First-principles data

compound  space group  case  theory  remark  result
hafnon (hafnium silicate)  -  hafnium vacancy (VHf)  DFT-HSE06  the host may rearrange around v_Hf(+2); shallow levels aren't counted  highest stable charge state q$_{max}$ 2 e
Ti8CN4  R-3m  (0001) surface, ending in half a plane of C over 4 Ti  DFT-r2SCAN  -  γ$_{surf}$ 2.9 J/m2
SrZr4(AsO4)6  R-3  As on Zr's site, site 6c at 0 0 0.36  r2SCAN with HSE06 band edges  further charges may be stable  (+1/−1) charge transition level above the VBM 3.12 eV; (+1/−1) charge transition level below the CBM 3.28 eV
zinc-blende GaAs  F-43m  As on Ga's site next to As on Ga's site  DFT-HSE06  the host may rearrange around As_Ga–As_Ga(0)  complex binding energy ($\mathrm{As_{Ga}}^{×}$ + $\mathrm{As_{Ga}}^{×}$ → ($\mathrm{As_{Ga}}$–$\mathrm{As_{Ga}}$)$^{×}$, positive if bound) 0.36 eV
monoclinic gallium oxide  -  silicon substitutional on gallium neighboring a carbon substitutional on oxygen (SiGa–CO)  DFT-HSE06  C_O–Si_Ga(+5) may not be converged  complex binding energy (E$_F$ = E$_v$ + E$_g$/2, positive if bound) -0.89 eV
SrC2-II  C2/c  (10-1) surface, ending in C over Sr, from the bulk band edges  DFT-HSE06  -  E$_{vac}$ − E$_{VBM}$ 5.9 eV
B1 magnesium oxide  -  lithium substitutional on magnesium neighboring a gallium substitutional on magnesium (LiMg–GaMg)  DFT-HSE06  -  defect magnetic moment μ in the q = +1 state 1 μB; defect magnetic moment μ in the q = 0 state 0 μB; defect magnetic moment μ in the q = -2 state 0 μB
BiInS$_3$  No. 62  interstitial bismuth ($\mathrm{Bi_{i}}$), under the most favorable growth conditions for the defect  r2SCAN+rVV10 with HSE06 band edges  further charges may be stable; From another starting structure this defect rearranged the whole cell, so a lower form exists, its energies are upper limits, and its levels may be wrong  formation energy for E$_F$ in the middle of the band gap 0.65 eV
(110) Dy$_2$Au$_2$In surface  No. 127  terminated by 2 In, with Dy beneath  DFT-r2SCAN  -  vacuum work function 4.3 eV
silica  No. 122  boron substitutional on silicon (BSi)  r2SCAN with HSE06 band edges  further charges may be stable  0–0 transition energy for electron capture starting from charge state 0 4.33 eV; lattice relaxation energy for electron capture by the 0 charge state 1.51 eV; average phonon energy for electron capture in charge state 0 102 meV; classical activation energy for non-radiative electron capture by a centre of charge 0 1.31 eV; PL band maximum ħω_max for radiative capture of a CBM electron in charge state 0 2.81 eV; full width at half maximum of the emission band at 300 K for electron capture at charge 0 0.94 eV
Sc2Se2S  C2/m  (10-1) surface, ending in Sc2Se2S over Sc2Se2S, from the bulk band edges  DFT-r2SCAN  -  electron affinity (EA) 4.5 eV
Ta2Ge  Pnma  dilute Pd solute  DFT-r2SCAN  it replaces Ge  ΔH$_{sol}$ at saturation 0.78 eV; change in volume on solute incorporation 2.0 Å³ per solute atom
MgZn2Se3  Cc  Al on Mg's site, in the growth that favours it most  r2SCAN with HSE06 band edges  -  formation energy at the VBM for charge state +1 -1.77 eV; formation energy at the VBM for charge state 0 0.98 eV
strontium lanthanum gallate  No. 107  silicon substitutional on gallium (SiGa), under the most favorable growth conditions for the defect  r2SCAN with HSE06 band edges  further charges may be stable  formation energy for E$_F$ in the middle of the band gap 0.69 eV
V3O5  P2/c  (001) surface, ending in half a plane of O over 2 O and 2 V, from the bulk band edges  r2SCAN+U  -  E$_{vac}$ − E$_{VBM}$ 5.0 eV
Ag$_2$In$_2$Te$_3$S  No. 5  tin substitutional on indium (SnIn)  DD-RSH-CAM  -  (+1/0) charge transition level above the VBM 1.14 eV; (+1/0) charge transition level below the CBM 0.18 eV; (0/−1) charge transition level above the VBM 1.24 eV; (0/−1) charge transition level below the CBM 0.08 eV
wurtzite GaN  P63mc  Ca on Ga's site next to P on N's site  DFT-HSE06  Ca_Ga–P_N can rearrange into a lower defect  defect magnetic moment μ in the q = +1 state 0 μB; defect magnetic moment μ in the q = 0 state 1 μB; defect magnetic moment μ in the q = -1 state 0 μB
silver copper sulfide  No. 63  interstitial sulfur ($\mathrm{S_{i}}$), under the most favorable growth conditions for the defect  r2SCAN with HSE06 band edges  further charges may be stable  formation energy at the VBM for charge state 0 1.26 eV; formation energy at the VBM for charge state -1 2.47 eV; formation energy at the VBM for charge state -2 2.80 eV
(100) gadolinium cuprate surface  No. 64  terminated by half a plane of CuO$_2$, with Gd beneath, from the bulk band edges  DFT-HSE06  -  electron affinity (EA) 4.2 eV
lithium scandate  No. 141  scandium-on-lithium antisite (ScLi)  r2SCAN with HSE06 band edges  further charges may be stable  0–0 transition energy for hole capture starting from charge state +1 4.82 eV; Franck–Condon shift for hole capture at charge +1 0.80 eV; average phonon energy for hole capture in charge state +1 71 meV; lower limit of the Huang-Rhys parameter for hole capture at q = +1 11.2; classical activation energy for non-radiative capture of a hole by the defect with charge +1 5.08 eV; E$_{em}$ (radiative h⁺ capture, initial charge +1) 4.03 eV
(10$\bar{1}$0) 6H hexagonal perovskite Ba$_3$Cr$_2$MoO$_9$ surface  -  terminated by 2 O, with Ba$_2$Cr$_2$O$_2$ beneath  r2SCAN+U  -  site-projected magnetic moment of the outermost Cr atoms 2.19 μB
PdSe$_2$Cl$_2$  No. 12  -  r2SCAN+rVV10  -  E$_f$ -0.5 eV per atom
AuSn3Se2  I4/mmm  (110) surface, ending in AuSn3Se2 over AuSn3Se2  r2SCAN+rVV10  -  isotropic surface stress f (tensile positive) 0.2 N/m
bixbyite In2O3  Ia-3  N on O's site next to a vacancy of O  DFT-HSE06  shallow levels aren't counted  lowest stable q 1 e
Hf$_6$Pd$_7$Ga$_{16}$  No. 225  neutral gallium vacancy (VGa), 32f site at (0.12, 0.12, 0.12), Ga-rich conditions  DFT-r2SCAN  ends as Pd on Ga's site beside a vacancy of Pd  unrelaxed formation energy E$_f$ 0.98 eV; change in total magnetization 0.0 μB
WMo5Al2  P-4m2  (101) surface, ending in half a plane of Al over 2 Mo  DFT-r2SCAN  -  vacuum work function 4.5 eV
rutile tin dioxide  No. 136  zinc substitutional on tin neighboring a zinc substitutional on tin (ZnSn–ZnSn)  DFT-HSE06  the host may rearrange around Zn_Sn–Zn_Sn(-2)  defect magnetic moment μ in the q = -2 state 0 μB
Na$_3$Cd$_2$AsO$_6$  No. 12  molybdenum substitutional on arsenic (MoAs), under the most favorable growth conditions for the defect  r2SCAN with HSE06 band edges  further charges may be stable  formation energy at the VBM for charge state +1 -2.16 eV; formation energy at the VBM for charge state -1 3.25 eV
Ag$_2$CdO$_4$  No. 88  cobalt substitutional on cadmium (CoCd)  r2SCAN with HSE06 band edges  further charges may be stable  unpaired electron count at charge +1 4; unpaired electron count at charge 0 3
(001) Rh$_2$WO$_6$ surface  No. 136  Rh-terminated, with 2 O beneath  DFT-r2SCAN  -  out-of-plane displacement of outer rhodium atoms (positive away from the slab centre) -0.11 angstrom
Mg$_3$HgSe$_4$  No. 31  -  r2SCAN+rVV10 with HSE06 band edges  -  Fermi-level limit for hole doping measured upward from the top of the valence band 0.24 eV; n-type doping limit (E$_{CBM}$ − E$_F$) 0.07 eV
Cu2MgSiSe4  Pmn21  Li on Mg's site  DFT-HSE06  -  (0/−1) charge transition level above the VBM 0.11 eV; (0/−1) charge transition level below the CBM 2.07 eV